Computed values

## rutile SnO2 (space group P42/mnm), Mo on Sn's site, charge 0, spin 1, about C2h symmetry, nucleus: Sn with 6 O at 2.06 to 2.07 Å, 3.72 Å from the atom with the most spin, mean of 2 alike
PBEsol on HSE06 geometries results
remark: not a gapped ground state in this method; the isotropic part lacks core polarization
¹¹⁹Sn isotropic hyperfine parameter: -222 MHz
anisotropic ¹¹⁹Sn hyperfine coupling constant b (A∥ = a + 2b): -2.51 MHz